DFT results

- monoclinic MoWS2Se2 (Pm, monoclinic): GFN1-xTB (tight binding) reciprocal of the direction-averaged inverse hole effective mass 0.685 mₑ
- tetragonal SrPbTi2O6 (strontium lead titanium oxide) (I-42m, tetragonal), +1% biaxial strain in (001), no Poisson relaxation: PBEsol (remark: doubtful) reciprocal of the direction-averaged inverse hole effective mass 1.684 mₑ
- rhombohedral Zr3Si3N8 (R3, rhombohedral), -4.5% biaxial strain in (0001), no Poisson relaxation: LDA reciprocal of the direction-averaged inverse hole effective mass 1.468 mₑ
- trigonal YScInN3 (yttrium scandium indium nitride) (P3m1, trigonal), [11-20], [1-100] shear strain component = +3%: PBE reciprocal of the direction-averaged inverse hole effective mass 0.456 mₑ, E_strain 4.103 meV/atom, shear stress σs 3.381 GPa